Calculated properties

At the r²SCAN+SOC level, CrO (chromium monoxide) (space group P$\bar{6}$2m) (remark: not the ground state) shows a calculated band gap of 0.0 eV.
According to DFT-r2SCAN, AgRb$_2$Br$_7$ (space group I4/mmm) has an energy of formation of -1.0 eV/atom.
At the DFT-r2SCAN level, Ti3MoN4 (space group R-3m) (+2% biaxial strain in the (0001) plane) shows a density of states within about 0.2 eV of the Fermi level of 0.473 states/eV per atom, an energy relative to the unstrained cell of 11.16 meV/atom and a mean in-plane stress, positive in tension of 9.435 GPa.
According to DFT-PBEsol, Ba4Ga3Pb (space group Pmm2) has an energy of formation of -0.4 eV/atom.